DFT results

SrGa2O4 (space group P2_1), vanadium on the gallium site, Wyck. 2a, frac. coords. 0.22 0.67 0.72 / r2SCAN with HSE06 band edges (remark: further charges may be stable) / number of unpaired electrons per defect of charge +2 0.00 / number of unpaired electrons per defect of charge +1 1 / number of unpaired electrons per defect of charge 0 2
CaGe2O5 (space group P-1), interstitial Ca / r2SCAN with HSE06 band edges / number of unpaired electrons per defect of charge +2 0.00 / number of unpaired electrons per defect of charge +1 1 / number of unpaired electrons per defect of charge 0 0.00